Calculated properties

The (110) surface of Ba2SrZn [P4mm] (8.5 Å film) was studied in vdW-DF2, where its work function equals 2.81 eV. IrRhAl4 [C2/m] was studied in vdW-DF3-opt2 (remark: doubtful: it includes the strain energy of another functional's geometry), where its formation enthalpy equals -0.74 eV per atom. A neutral Al vacancy (next to 8 Ag and 4 Al) in Ag6Al5 [Cm] (33-atom cell, Al-rich) was studied in r²SCAN+D4 (remark: doubtful: it includes the strain energy of another functional's geometry), where its formation energy equals 0.67 eV. Within rVV10, Cr substituting for In (site 1 of 2) in In3Te4 [R-3m] (1 in 12) is found to have a density of states N(E) averaged over approximately E_F ± 0.4 eV of 0.363 states/eV per atom, a spin polarization around the Fermi energy of 1.57 %, a net spin magnetic moment per cell of 3.215 Bohr magnetons and a largest atomic spin magnetic moment of 3.163 Bohr magnetons. Within HSE06 hybrid DFT, a (10-10) slab of Zn2Ni3Hf [P-3m1, No. 164] (thickness t = 3.6 Å) is found to have a work function of 3.44 eV. Within r2SCAN meta-GGA, AlZnTi4C2 [Amm2, No. 38] is found to have a density of states N(E) averaged over approximately E_F ± 0.4 eV of 0.530 states/eV per atom. Co3Cu4Al7 [P4/mmm] was studied in r2SCAN meta-GGA, where its formation enthalpy equals -0.38 eV per atom. The neutral Cs self-interstitial in AuCuCs2I6 [I4/mmm, No. 139] (relative to the pure elements, supercell of 30 atoms) was studied in DFT (PBEsol), where its formation energy equals -1.20 eV.